Calculated properties

MgTaPt2 (P4/mmm) by HSEsol => volume 15 Å³/atom
In2AlAg3Pd3Pt3 (Cmm2) by r2SCAN meta-GGA => formation energy -0.4 eV/atom